DFT results

According to MACE-MPA-0 (machine-learned potential), orthorhombic W2IrCo5 intermetallic (Amm2) has a bulk modulus B of 291 GPa.

At the PET-OMat-S (machine-learned potential) level, trigonal Al3PBiSb (P3m1) (remark: without LO-TO splitting) shows a highest phonon wavenumber at q = 0 (without LO–TO splitting) of 401 cm-1.

According to PET-MAD-S 1.6 (machine-learned potential), trigonal ScIn3N4 (scandium indium nitride) (P3m1) ((0001) biaxial strain, ε_∥ = +1.6%, ε_⊥ = 0) has an energy relative to the unstrained structure of 7.665 meV/atom and an average in-plane stress (σ_xx + σ_yy)/2 (tensile > 0) of 4.871 GPa.

At the MACE-MPA-0 (machine-learned potential) level, cubic Fe3Pb intermetallic (Fm-3m) shows an average volume per atom of 14.7 Å3/atom.

At the DFT-LDA level, monoclinic HfZrCN (Cm) (+1.6% [100] uniaxial strain, lateral dimensions fixed) shows a N(E) within ~0.4 eV of E_F of 0.235 states/eV per atom, an energy relative to the unstrained structure of 4.433 meV/atom and a tension-positive uniaxial stress of 7.920 GPa.

At the PET-OMat-S (machine-learned potential) level, orthorhombic HfZr2MoB8 (hafnium zirconium molybdenum boride) (Pmmm) shows a formation energy from the elements of -0.83 eV/atom.

According to PBE+SOC, alpha-Bi (remark: doubtful) has a N(E) within ~0.4 eV of E_F of 0.215 states/eV per atom.

According to PBE+D3(BJ), NbSe2 (P63/mmc) (at 1 GPa) has a volumetric change of -1.873 %.

According to PET-OMat-S (machine-learned potential), a 2D slab of GeSe (biaxial in-plane strain ε = +0.75%) (remark: doubtful: it relaxed to a cell whose proportions differ from the given one's by over 8%; without LO-TO splitting) has a highest phonon wavenumber at q = 0 (without LO–TO splitting) of 242 cm-1.

According to DFT (PBE), rhombohedral MgZnS2 (magnesium zinc sulfide) (R-3m) has a G_VRH of 38.79 GPa, a Young's modulus E in the Hill approximation of 100.3 GPa, a c11 of 143.0 GPa, a c12 of 55.00 GPa and a c13 of 44.50 GPa.

At the DFT (PBEsol) level, ordered ReO3-type FeZrF6 (with the lattice vectors of MnZrF6) shows an average distance from each atom to its closest neighbor of 2.035 Å and an average of the 6 shortest interatomic distances from the Fe site of 2.077 Å.

At the PBE+D3(BJ) level, hexagonal WMoSe4 (tungsten molybdenum selenide) (P-6m2) ((0001) biaxial strain, ε_∥ = +2%, ε_⊥ = 0) shows a lowest zone-center optical phonon frequency (negative if imaginary) of 25.60 cm-1.